Within r2SCAN, Zr2CrZn [P4/mmm] is found to have a 4d-projected local density of states at the Fermi level per eV per zirconium atom of 0.65, a 3d-projected local density of states at the Fermi level per eV per chromium atom of 0.70 and a 3d-projected local density of states at the Fermi level per eV per zinc atom of 0.012.
GeMn2 [Pnma] was studied in r2SCAN, where its calculated band gap E_g equals 0.00 eV.
AtCrS [Pmmn] was studied in r2SCAN+rVV10, where its electron mass parallel to the b-axis equals 0.28 mₑ, its m_e* along a equals 4.7 mₑ and its electron m* (∥ c) equals 27 mₑ.
Within r2SCAN+rVV10, YSBr [Pmmn] is found to have a m_e* along a of 0.58 mₑ, an electron m* (∥ c) of 1.1 mₑ and an electron mass parallel to the b-axis of 1.8 mₑ.
Within r2SCAN, MnNiSe3 [R-3] is found to have a Se atomic magnetic moment μ(Se) of -0.13 μB.
Al3SnSr2 [R-3m] was studied in r2SCAN, where its cell volume per atom equals 24.7 Å3/atom.
CoIrS4 [P2_1/c] was studied in r2SCAN, where its calculated band gap E_g equals 0.00 eV.
TlZnRhF6 [Imma] was studied in r2SCAN shifted to the HSE06 gap, where its refractive index for 589 nm light polarised parallel to the a-axis equals 1.71, its refractive index at 589 nm for light polarized along b equals 1.77 and its refractive index at 589 nm for light polarized along c equals 1.69.
Within r2SCAN, F6SbZn [R-3] is found to have a spectral reflectance R(λ) at 450 nm of 5 %, a spectral reflectance R(λ) at 550 nm of 3 %, a spectral reflectance R(λ) at 633 nm of 2 % and a spectral reflectance R(λ) at 650 nm of 1 %.
CdF5Sc [C2/c] was studied in r2SCAN shifted to the HSE06 gap, where its threshold energy for direct absorption of 1 per micrometer equals 7.85 eV, its calculated absorption onset energy minus bandgap equals 0.63 eV, its threshold energy for direct absorption of 10 per micrometer equals 8.31 eV, its direct absorption coefficient at 589 nm equals 0.00 per μm and its η_max of an ideal 0.5 μm thick solar cell (direct transitions only) equals 0.0 %.
Within r2SCAN+rVV10, C22H12MnO8 [P-1] is found to have an enthalpy of formation of -0.41 eV atom⁻¹.
InSbTi6 [Amm2] was studied in r2SCAN, where its 3d-projected local density of states at the Fermi level per eV per titanium atom equals 0.70, its 5s-projected local density of states at the Fermi level per eV per indium atom equals 0.005, its 5p-projected local density of states at the Fermi level per eV per indium atom equals 0.13, its 5s-projected local density of states at the Fermi level per eV per antimony atom equals 0.005 and its 5p-projected local density of states at the Fermi level per eV per antimony atom equals 0.059.
GaO5ScSr2 [Ima2] was studied in r2SCAN, where its electric field gradient (EFG) V_zz at strontium nuclei equals 5.19 ×10²¹ V/m², its Sr quadrupolar asymmetry parameter η_Q equals 0.60, its Sr quadrupolar coupling magnitude equals 38.2 MHz, its highest NQR transition frequency for Sr equals 6.18 MHz, its electric field gradient (EFG) V_zz at scandium nuclei equals 6.35 ×10²¹ V/m² and its Sc quadrupolar asymmetry parameter η_Q equals 0.31.
La2SnBi4 [I4/mmm] was studied in r2SCAN+rVV10, where its D(E_F) with spin-orbit interaction equals 0.58 per eV per atom.
Within r2SCAN+SOC, CsS4SbSi [P2_1/m] is found to have a spin-orbit-induced spin splitting in the valence band of 0.00 meV, a linear spin-splitting coefficient for holes of 0.00 eV Å, an energy separation of the spin-split conduction bands of 0.00 meV and a coefficient α of the linear-in-k spin splitting in the conduction band of 0.00 eV Å.
Al2Ni [I4/mcm] was studied in r2SCAN, where its average net Bader charge per Ni atom equals -2.81 e and its average net Bader charge per Al atom equals 1.40 e.